{"compound": "BeZnTe2", "space_group": "I-42d", "system": "B substituting for Zn, 1 in 8", "method": "DFT (r2SCAN)", "cell parameter a [angstrom]": 5.875, "lattice parameter c [angstrom]": 11.56, "average nearest-neighbor distance at the 4-coordinate dopant site [angstrom]": 2.446, "change in cell volume per atom [%]": -1.891}
{"compound": "YNb2Pd9", "space_group": "P4/mmm", "system": "neutral Pd vacancy defect (site 2 of 4), pure-element reservoirs, 24-atom supercell", "method": "PET-OMat-S (machine-learned potential)", "formation energy E_f [eV]": 2.2}